Calculated properties

orthorhombic Zr4Nb4BiSb3 (Amm2) / DFT-r2SCAN / mean distance from Bi to its 9 nearest neighbours: 2.966 Å